crystal	symmetry	method	elastic shear modulus [GPa]	Young's modulus [GPa]	Poisson's ratio ν	ρ [g cm⁻³]	modulus of hydrostatic compression [GPa]	universal anisotropy
rhombohedral Zn₄Se₃S	R3m, no. 160	r2SCAN	31.3	81.3	0.30	5.02	68.1	0.83